crystal	space group	method	remark	result
cubic cesium potassium antimonide	-	HSE06+SOC	-	intrinsic carrier concentration at 900 K 3.7e+15 cm⁻³
Ti2Ni2InSb	I-42d	r2SCAN+SOC	The undoped crystal's own electrons and holes change the coefficient by 10 μV/K or more up to 10¹⁹ per cm³ at 600 K and up to 10²⁰ at 900 K, and the second set's often at heavier doping and lower temperature too. Those values, of which some even have their sign reversed, hang on the gap, and on giving electrons and holes the same relaxation time. HSE06 gives these bands a gap of 0.60 eV	intrinsic carrier concentration at 300 K 4.9e+15 cm⁻³; intrinsic carrier concentration at 600 K 2.6e+18 cm⁻³; intrinsic carrier concentration at 900 K 2.8e+19 cm⁻³
full-Heusler Ru$_2$TiSi	-	r2SCAN+SOC	The undoped crystal's own electrons and holes change the coefficient by 10 μV/K or more up to 10¹⁹ per cm³ at 300 K, up to 10¹⁹ at 600 K and up to 10²⁰ at 900 K, and the second set's often at heavier doping and lower temperature too. Those values hang on the gap, and on giving electrons and holes the same relaxation time. HSE06 gives these bands a gap of 0.71 eV	intrinsic carrier concentration at 300 K 2.5e+18 cm⁻³; intrinsic carrier concentration at 600 K 1.6e+19 cm⁻³; intrinsic carrier concentration at 900 K 4e+19 cm⁻³
SrGaAlTe4	P4/nbm	HSE06+SOC	-	intrinsic carrier concentration at 900 K 1e+16 cm⁻³
Ag$_2$SnSe$_2$S	Cmc2$_1$, #36	r2SCAN+SOC	The undoped crystal's own electrons and holes change the coefficient by 10 μV/K or more up to 10¹⁸ per cm³ at 300 K, up to 10¹⁹ at 600 K and up to 10²⁰ at 900 K, and the second set's often at heavier doping and lower temperature too. Those values, of which some even have their sign reversed, hang on the gap, and on giving electrons and holes the same relaxation time. r2SCAN usually makes a gap too narrow. HSE06 gives these bands a gap of 0.80 eV	intrinsic carrier concentration at 300 K 4.9e+16 cm⁻³; intrinsic carrier concentration at 600 K 1.6e+18 cm⁻³; intrinsic carrier concentration at 900 K 7.3e+18 cm⁻³
ordered CdTe0.25Se0.25S0.5	I-42m, #121	HSE06+SOC	-	intrinsic carrier concentration at 900 K 2.8e+15 cm⁻³
In$_4$GeSb$_2$Te	I-42m, #121	HSE06+SOC	-	intrinsic carrier concentration at 300 K 8.7e+15 cm⁻³; intrinsic carrier concentration at 600 K 2.7e+17 cm⁻³; intrinsic carrier concentration at 900 K 1.2e+18 cm⁻³
Cu$_2$InGaSe$_4$	I-42m, #121	HSE06+SOC	-	intrinsic carrier concentration at 600 K 6.4e+15 cm⁻³; intrinsic carrier concentration at 900 K 1.8e+17 cm⁻³